First-principles data

- (101)-oriented α-cristobalite SiO2 with a single-silanol surface concentration of 4.9 × 10¹⁴ cm⁻², Cl atom (in Cl4W; bonded to W; Cl-W 2.29 Å; one of 2 alike) of the adsorbed product of the step O-H* + WCl5 → O-WCl4* + HCl, at a coverage of 0.61/nm²: HSE06 ΔSCF on r²SCAN+rVV10 geometries (remark: not checked against measurements; the product may have lower forms) core-level Cl 2p3/2 binding-energy shift (relative to Cl bonded to H in gaseous HCl) -2.45 eV
- dimerized Si(100)-(2×1) surface saturated with one Cl atom per dimer atom, MoO2Cl2 adsorbed, surface cell area 1.18 nm²: optB88-vdW//r²SCAN+rVV10 (remark: not checked against measurements) molecular adsorption energy (negative if bound) -0.39 eV
- rutile SnO2, copper substituting for tin, lowest-energy structure taken separately for each charge: HSE06 (remark: the supercell may bias an open shell's anisotropy; not checked against measurements) change in formation energy at a hydrostatic volume change of -1.5% (charge +1, Fermi level at the valence band top) -44 meV, change in formation energy at a hydrostatic volume change of +1.5% (charge +1, Fermi level at the valence band top) 33 meV, change in formation energy at -2% biaxial strain in the (001) plane (charge +1, Fermi level at the valence band top) -35 meV, change in formation energy at +2% biaxial strain in the (001) plane (charge +1, Fermi level at the valence band top) -32 meV, change in formation energy at -1% strain under uniaxial stress along [100] (charge +1, Fermi level at the valence band top) -6 meV, change in formation energy at +1% strain under uniaxial stress along [100] (charge +1, Fermi level at the valence band top) -4 meV
- a-Al2O3 with a surface OH coverage of 7.2 per nm², reaction [CHO2]* + MoCl5 → Cl* + [CHO2]MoCl4* at a full inhibitor layer of HCOOH (bound by HCOOH + OH* → CHO2* + H2O; 4.5 per nm²), surface cell area 1.11 nm²: rev-vdW-DF2//r²SCAN+rVV10 (remark: not checked against measurements; an unconfirmed saddle; one patch of a glass that a learned potential made; the slab has a lower form) transition-state energy (relative to the separated reactants) 0.05 eV, activation barrier (from the adsorbed state) 1.25 eV
- amorphous indium gallium zinc oxide with an atomic ratio of In:Ga:Zn = 3:1:1, O atom (neighbours Ga at 1.93 Å (which has 5 O), Zn at 1.96 Å (4 O), Zn at 2.02 Å (4 O), In at 2.20 Å (4 O); 3.29 Å from the defect) at an O vacancy holding one H (charge -1; as H on metal; the missing O was bonded to 3 In; nearest metals In at 1.8 Å, In at 2.0 Å, In at 2.5 Å, Zn at 2.6 Å and In at 3.6 Å): r2SCAN (remark: not checked against measurements; a learned potential made the glass; metals trap two of the electrons, and in HSE06 such forms are almost never as stable as charge +1; without the cell's charged background, about 0.2 eV higher per unit of positive charge; with the core hole its sign may differ) initial-state O 1s binding-energy shift (relative to its element's mean in the defect-free film) -0.49 eV, initial-state O 1s binding-energy shift (relative to the same atom without the defect) -0.27 eV
- interstitial O in a stack of amorphous HfO2 between W(110) electrodes with 6.2 more O per nm², 3.4 Å deep in the electrode from interface 1, areal density 8.8×10¹³ cm⁻²: LAK (remark: one site in one model) Bader charge of the O atom -1.37 e
- surface-hydroxylated m-HfO2(-111) (2.3 OH_t and 2.3 OH_br per nm²), F atom (bonded to Xe, and to Hf of the surface) of intact adsorbed XeF2, at a coverage of 0.76/nm²: HSE06 ΔSCF on r²SCAN+rVV10 geometries (remark: not checked against measurements; at best metastable, as a reacted form is lower; less sure, as electrons probably drifted into a level that the hole pulls down) core-level F 1s binding-energy shift (relative to F bonded to Xe in gaseous XeF2) -0.63 eV
- ABC-type thermal ALD of Ir on Ir(111) (A = Ir(EtCp)(cod), B = O2, C = CH3OH), doses: 10 Pa for 2 s then 100 Pa for 10 s then 100 Pa for 10 s, with 5 s purges, cod: 1,5-cyclooctadiene: a mean-field microkinetic model on optB88-vdW//rev-vdW-DF2 (worse than guessing on published processes) (remark: this model missed its lab check; the model has no sink for the precursor's carbon, so any that stays limits growth; no growth of Ir; that may be false, as this functional puts deposition too far uphill) net Ir growth per cycle (300 °C) 0.00 atoms/nm²
- splitting of Si(CH3)3* into co-products Si(CH3)2* and CH3* on the (111) face of copper: harmonic transition-state theory on r²SCAN+rVV10//rev-vdW-DF2 (remark: the same calculation in rev-vdW-DF2 missed its lab check on barriers; only an estimate, as no saddle converged) log10 of the forward rate constant in s⁻¹ (200 °C) 1.7, log10 of the forward rate constant in s⁻¹ (300 °C) 3.7, log10 of the forward rate constant in s⁻¹ (400 °C) 5.0, log10 of the backward rate constant in s⁻¹ (300 °C, per site at unit coverages) 8.7
- cubic AlRh in Pm-3m, magnesium substituting for rhodium: r²SCAN + defect scattering theory (remark: not checked against measurements) residual resistivity in the dilute limit 7.89 μΩ cm per at.%
- HF2⁻ attack on a TaO(OH)2-OTaO(OH)2 cluster representing Ta2O5 with Ta–O bond rupture in aqueous medium, microsolvated by 3 extra waters, 1 mol/L etchant, metal binds the entering ligand first: ωB97M-V/SMD//B3LYP-D4 (remark: this method missed its lab check; includes the metal's uptake of water; the metal may hold too few waters; forms with a further bridge, which can be much lower, were left out) electronic energy of the third intermediate relative to the separated reactants (with the bond whole and a new group other than water on the metal) -218.2 kJ/mol, electronic energy of the product complex relative to the separated reactants -185.2 kJ/mol
- low-density a-InGaZnO4 (ρ = 5.53 g/cm³), Zn atom (bonded to 3 O; to 4 O without the defect; 2.57 Å from the defect) at an O vacancy holding one H (charge -1; as H on metal; the missing O was bonded to 1 Ga and 2 Zn; nearest metals Ga at 1.8 Å, Zn at 2.1 Å, Zn at 2.6 Å, In at 2.9 Å and Ga at 3.1 Å): HSE06 on r²SCAN geometries (remark: such values missed their lab check; a learned potential made the glass; the structure isn't a minimum in HSE06; it may ionize in a larger cell; metals trap two of the electrons, and in HSE06 such forms are almost never as stable as charge +1; includes a lasting rearrangement of the glass) quadrupole coupling C_Q of ⁶⁷Zn 50.3 MHz
- antipolar orthorhombic (Pbca) Hf0.5Zr0.5O2 with Gd on 3.12% of the cation sites and Ta on 3.12% of the cation sites, stress-free, one quasi-random Hf15Zr15GdTaO64 cell: PBEsol (remark: not checked against measurements) energy relative to the polar Pca21 phase -14.2 meV per formula unit
- the reaction SiCl4* → SiCl3* + Cl* on Si-terminated tetragonal MoSi2(112) precovered with 7.3 N per nm², 1.24 nm² cell: rev-vdW-DF2 (remark: this method missed its lab check on clean surfaces' barriers; the layer has a lower arrangement that the search missed; the surface itself rearranges; may include a further rebuilding of the surface) energy of the transition state relative to the gas-phase reactant 0.20 eV, energy of the transition state less that on the clean surface, both relative to the gas -0.21 eV
- unsupported (112) nanosheet comprising 8 cationic layers of t-ZrO2 (P42/nmc), Miller indices referred to a 3.6 × 3.6 × 5.2 Å cell, 1 HF adsorbed per 37 Å² surface cell on each side: one-shot HSE06 on r²SCAN+rVV10 orbitals and geometries (remark: not checked against measurements; it may have no barrier to the lower form; sensitive to the arrangement of H; only metastable; the k-mesh can miss a band edge) ionisation energy (mean of both faces) 9.06 eV, electron affinity (mean of both faces) 3.31 eV, calculated band gap (counting any surface states) 5.8 eV
- AlN(10-10), with one F on each top Al and one H on each top N, after adsorbing 2.2 HF per nm², removal of one surface atom as NH3(g), 0.93 nm² cell: RPBE//r²SCAN+rVV10 (remark: not checked against measurements; a rebuilt layer, which a real surface needn't reach; an upper bound) removal energy (at the easiest site found, with any ligands taken from the surface) 0.53 eV